Q: What does HSE06 give for SnSi2Ge3 (space group I-4m2) (+3.6% shear strain between [100] and [001]) (remark: doubtful: it includes the strain energy of another functional's geometry)?
A: The strain energy is 5.799 meV per atom.